{"formula": "wurtzite AlN with Be on 8.33% of the cation sites and Ti on 8.33% of the cation sites", "case": "stress-free, one quasi-random Al40Be4Ti4N48 cell", "xc": "HSE", "remark": "this method missed its lab check", "calculated band gap (counting any defect levels) [eV]": 3.4}
{"formula": "monoclinic hafnium(IV) oxide", "case": "C interstitial defect, lowest formation energy configuration for each q", "xc": "r²SCAN", "remark": "not checked against measurements", "relaxation volume (charge +4, Fermi level at the valence band top) [Å³]": 0.0, "relaxation volume (charge +4, Fermi level at the conduction band bottom) [Å³]": 3.5, "slope of the formation energy with tensile biaxial strain in the (001) plane (charge +4, Fermi level at the valence band top) [meV/%]": -97, "slope of the formation energy with tensile strain under uniaxial stress along [100] (charge +4, Fermi level at the valence band top) [meV/%]": 168}
{"formula": "unsupported MgO(100) film (NaCl structure, Fm-3m, 8 cation layers)", "case": "(2×2) surface cell of 35 Å², 2 HF adsorbed per side", "xc": "one-shot HSE06 on r²SCAN+rVV10 orbitals and geometries", "remark": "not checked against measurements; sensitive to the arrangement of H; the k-mesh can miss a band edge", "electron affinity (from the bulk band edge, mean of both faces) [eV]": 0.76}
{"formula": "gaseous CF2ClBr", "case": "name: bromochlorodifluoromethane", "xc": "ωB97X-D3(BJ)", "zero-point energy [eV]": 0.347, "lowest harmonic wavenumber [cm-1]": 219, "highest harmonic wavenumber [cm-1]": 1182}
{"formula": "substitutional F on the O site in amorphous In-Zn-O (In:Zn = 1:1)", "case": "at an O site originally bonded to Zn at 1.96 Å, In at 2.09 Å, In at 2.14 Å, Zn at 2.22 Å, Fermi level at the conduction band minimum, against ½F2 and ½O2", "xc": "HSE06 (relaxed in HSE06)", "remark": "a learned potential made the glass; not checked against measurements; one site in one model; includes a lasting rearrangement of the glass", "formation energy (charge -1) [eV]": 0.92}
{"formula": "[PtCl2(OH)3(H2O)]− in water", "case": "S = 0 state in an octahedral environment", "xc": "B3LYP-D4/C-PCM with no outer waters", "O-H bond length of the most positive H [Å]": 0.976, "zero-point energy [kJ/mol]": 179.3, "coordination number of Pt": 6}
{"formula": "gaseous PdBr2", "xc": "PBE0-D3(BJ)", "remark": "a ground state's spin is unsure", "dipole moment [D]": 2.95, "HOMO energy [eV]": -7.64, "calculated HOMO-LUMO gap [eV]": 2.92, "zero-point energy [kJ/mol]": 3.9, "standard entropy at 298 K [J/(mol K)]": 321, "harmonic wavenumber of the strongest infrared band [cm-1]": 286}
{"formula": "AlMe2Cl adsorbed on bare Ni(100)", "case": "coverage 1.04 per nm², intact", "xc": "r²SCAN+rVV10", "remark": "at best metastable, as a reacted form is lower in r2SCAN+rVV10", "shortest bond from adsorbate Al to surface Ni [Å]": 2.33, "shortest bond from adsorbate C to surface Ni [Å]": 2.04, "largest change in Al-C bond length on adsorption [Å]": 0.271, "largest change in Al-Cl bond length on adsorption [Å]": 0.023, "largest change in C-H bond length on adsorption [Å]": 0.016}